Computed values

We ran r2SCAN+SOC on HfMo6P4 (P-6m2) (at 1.5 GPa) and found that its calculated electronic band gap is 0.00 eV.
We ran DFT-r2SCAN on Zr2Pt2GaBi (I-42d) and found that its calculated electronic band gap is 1.08 eV.
When Mg2Al2Se5 (P-3m1) ([1-100], [0001] shear strain component = +3%) is calculated with HSE06+D3, the calculated electronic band gap is 2.20 eV.
We ran vdW-DF2 on Sr2MgAg4Ga3 (P-4m2) and found that its calculated electronic band gap is 0.00 eV.
We ran DFT-PBEsol on Cr3Re4 (I4/mmm) (+0.75% shear strain between [100] and [001]) and found that its calculated electronic band gap is 0.00 eV.
We ran DFT-HSE06 on TiSi2O6 (C2) and found that its calculated electronic band gap is 6.04 eV.
When Pb2HgS2Br2 (C2/m) is calculated with r2SCAN+rVV10, the calculated electronic band gap is 2.36 eV.
We ran AM05 on Zr4TaC4 (I4/m) and found that its calculated electronic band gap is 0.00 eV.
When AgHgSI (Pmma) (ε_biax = +0.8% in the (001) plane) is calculated with DSH, the calculated electronic band gap is 2.73 eV.
When K2PdH3Cl (Amm2) is calculated with DFT-HSE06, the calculated electronic band gap is 3.60 eV.
We ran DFT-HSE06 on Mg2Mn2S3Se (Cm) (+1% uniaxial strain parallel to [001]) and found that its calculated electronic band gap is 3.06 eV.
When Ni2Ge (P-62m) (at the lattice parameters of Pt2Ge) is calculated with DFT-r2SCAN, the calculated electronic band gap is 0.00 eV.
When Mo3PtB4 (Pmmm) (+0.5% uniaxial strain along [100]) is calculated with DFT-r2SCAN, the calculated electronic band gap is 0.00 eV.
We ran DFT-HSE06 on Nb3WCo2Si4 (C2) and found that its calculated electronic band gap is 0.00 eV.
We ran BLYP on Zr2W2N3 (C2/m) (-0.8% uniaxial strain along [100]) and found that its calculated electronic band gap is 0.00 eV.
We ran TPSSh on K3SbO4 (P-43n) and found that its calculated electronic band gap is 4.03 eV.